First-principles data

Q: What does LAK with a full core hole on r²SCAN geometries give for an O atom (neighbours Ga at 1.90 Å (which has 4 O), In at 2.12 Å (5 O), In at 2.30 Å (5 O), In at 2.59 Å (6 O); 3.93 Å from the defect) at an O vacancy (charge +2; the missing O was bonded to 1 In, 1 Ga and 1 Zn; nearest metals In at 2.2 Å, Ga at 2.4 Å, Zn at 2.7 Å, Zn at 2.8 Å and In at 3.2 Å) in amorphous InGaZnO4 (1 eV broadening applied, energy calibrant: measured ZnO peak) (remark: not checked against measurements; a learned potential made the glass)?
A: The peak cross-section of the O K-edge absorption (1st of 2 peaks) is 1.43 Mb and the peak cross-section of the O K-edge absorption (2nd of 2 peaks) is 0.79 Mb.